LiTaN2 [R-3m] by DFT-PBE → volume 10.6 Å³/atom
K2SrOs2O7 [I4/mmm] by DFT-r2SCAN → formation energy -1.76 eV/atom
CsAu3TiS4 [P-43m] by r²SCAN+rVV10 → density 6.31 g/cm³, energy above competing phases 222 meV/atom, cohesive energy 3.90 eV/atom
SrSi2O2N2 [Cmc2_1] by DFT-r2SCAN → formation energy -2.27 eV/atom